Computed values

Crystal  Symmetry  Theory  Lightness (L*)  a* coordinate in CIELAB color space  b*  CIELAB chroma C*
Ni₃CuGa₂ intermetallic  #123  r²SCAN  79  0.00  8  8
strontium indium silicide SrInSi  #12  r²SCAN  72  4  3  5
Y₆RhAg₅ intermetallic  #65  r²SCAN  70  6  8  10
barium silver tin antimonide BaAg₂SnSb₂  #164  r2SCAN+rVV10  81  1  1  1
magnesium copper germanide Mg₂Cu₃Ge₂  #12  r²SCAN  82  1  3  3
SrPdZn₂ intermetallic  #160  r²SCAN  84  -1  12  12
MgZrSn  P4/nmm  r²SCAN  77  0.00  4  4
cesium mercury bromide Cs₄Hg₃Br₁₀  #139  r2SCAN+rVV10  47  -1  1  2
MgGa₂Al intermetallic  #123  r²SCAN  94  0.00  -1  1
LaPd₇Cu₅ intermetallic  #44  r²SCAN  79  1  2  3
CaCu₈Sn₃ intermetallic  #156  r²SCAN  87  1  3  4
Hf₂V₃Rh intermetallic  #166  r²SCAN  84  -1  7  7
BaMg₄In₈ intermetallic  #139  r²SCAN  89  0.00  -2  2
La5P4Te  Immm  r2SCAN+rVV10  63  1  1  2
full-Heusler Rh₂MnPb  -  r²SCAN  74  2  4  4
BaRhAl₆ intermetallic  #123  r²SCAN  76  4  -1  4
lanthanum nickel niobium nitride LaNiNb₂N₄  #63  r²SCAN  74  0.00  1  1
TiTaMo intermetallic  #156  r²SCAN  78  3  1  4
V₆RhAu intermetallic  #200  r²SCAN  85  -2  5  6
strontium palladium silver antimonide Sr₂Pd₃AgSb₄  #115  r²SCAN  70  17  19  26
YCoAl₅ intermetallic  #123  r²SCAN  75  1  -5  5
Sr2AgIn3Al4  P-4m2  r²SCAN  81  1  -2  3
Pd₄Pt₃ intermetallic  #12  r²SCAN  89  0.00  4  4
Y₃CSb  #65  r²SCAN  67  1  0.00  1